DFT results

organosilicate glass (SiCOH) with CH3/Si = 1/3 (Si30C10O55H30 model), one CO molecule, at the limiting aperture of a single model cell, centered 1.69 Å from the closest atom of the undeformed glass, with a nearest contact of 2.41 Å from diffusant O to network H | PBE0-D3(BJ) on r²SCAN+rVV10 geometries (remark: not checked against measurements; the glass is a bond-switching model; a lower site may be missing) | bottleneck energy of the easiest diffusion path through the glass, relative to the most stable site: 0.77 eV
Si(110), with one H on each top Si atom versus amorphous SiO2 with 4.1 OH per nm², initial uptake of PCl3 with no inhibitor, precursor at 10 Pa | transition-state theory on optB88-vdW//r²SCAN+rVV10 (no better than guessing on published processes) (remark: r2SCAN+rVV10 missed its lab check on sticking probabilities; first steps on ideal surfaces, not a film's selectivity; one patch of a glass that a learned potential made; the slab has a lower form; this approach missed its lab check on selectivity) | log10 of the uptake rate on H-terminated Si(110) over that on SiO2 (400 °C): -5.6 | log10 of the uptake rate on H-terminated Si(110) over that on SiO2 (500 °C): -4.8 | log10 of the uptake rate on H-terminated Si(110) over that on SiO2 (600 °C): -4.2